Calculated properties

[LDA] ordered Hf₀.₅Zr₀.₅Se₂, free-standing 2D crystal, uniaxial strain ε_xx = +1.5%, x ∥ shortest lattice vector: directionally averaged hole effective mass (harmonic mean) = 0.154 m₀
[GGA-PBE] orthorhombic Dy₃NiSi₂ (Pnma): atomic volume = 21.7 Å3/atom